First-principles data

| formula | system | method | lowest zirconium–carboxyl oxygen Wiberg bond order | largest Wiberg bond index between Zr and a carboxyl O of the ligand | lowest Zr–hydroxide bond order (Wiberg) | max. WBI(Zr–OH) | Wiberg bond index between zirconium and the aqua ligand |
|---|---|---|---|---|---|---|---|
| aqueous species Zr(C₃H₂O₄)(OH)₃(H₂O)⁻ | distorted octahedral, singlet, ligand bound by 2 carboxyl O; ligand, in any protonation state: malonate | ωB97M-V/SMD//B3LYP-D4 with no outer waters | 0.45 | 0.47 | 0.81 | 0.84 | 0.25 |